Computed values

1. Ag3HfLiSe4 in P-43m, no. 215: r2SCAN+SOC ΔH_f -0.78 eV/atom